Calculated properties

P2Se6TlY in P21, neutral Se vacancy (V_Se) (site 5 of 6), 40-atom supercell, referenced to the pure elements by PET-OMAD-S (machine-learned potential) -> defect formation energy 1.22 eV
GaRh2SiY in P4/nmm, neutral Si vacancy (V_Si), 30-atom supercell, referenced to the pure elements by DFT (PBEsol) -> defect formation energy 3.18 eV
Ni2ScZn10 in P-1, neutral Sc antisite on the Ni site (Sc_Ni) (site 2 of 2), 26-atom supercell, referenced to the pure elements by DFT (r2SCAN) -> defect formation energy 1.03 eV
Cl6Cs2Se in Fm-3m, neutral Cs self-interstitial (Cs_i), 36-atom supercell, referenced to the pure elements by DFT (r2SCAN) (remark: doubtful) -> defect formation energy -0.82 eV
NbO8ScSi2 in I-4, neutral interstitial F (F_i), 48-atom supercell, referenced to the pure elements by r2SCAN+D3(BJ) -> defect formation energy 1.94 eV
CdHgTe5Zn3 in P1, neutral Zn vacancy (V_Zn) (site 1 of 3), 30-atom supercell, referenced to the pure elements by DFT (r2SCAN) (remark: doubtful) -> defect formation energy 2.35 eV
Y3ZnAl2 in P4/mmm, neutral O interstitial, 24-atom cell, from the pure elements by MACE-MPA-0 (machine-learned potential) -> defect formation energy -4.67 eV
RbGeO6I in P312, neutral He interstitial, 27-atom cell, from the pure elements by r2SCAN+SOC -> defect formation energy 0.09 eV
C2N2TaTi3 in R-3m, neutral interstitial H (H_i), 32-atom supercell, referenced to the pure elements by PET-OMAD-S (machine-learned potential) -> defect formation energy 1.34 eV
Cd3Mg3S2Se4 in P3m1, neutral Se antisite on the S site (Se_S) (next to 4 Mg), 36-atom supercell, referenced to the pure elements by DFT (r2SCAN) -> defect formation energy 0.31 eV
MoNbS8Sn2 in Pmm2, neutral Mo antisite on the Sn site (Mo_Sn) (site 1 of 2), 24-atom supercell, referenced to the pure elements by LAK (remark: doubtful: it includes the strain energy of another functional's geometry) -> defect formation energy -2.06 eV
Cs2NaO4V in P21/m, neutral Cs antisite on the Na site (Cs_Na), 32-atom supercell, referenced to the pure elements by r2SCAN+D3(BJ)-ATM (remark: doubtful: it includes the strain energy of another functional's geometry) -> defect formation energy 0.86 eV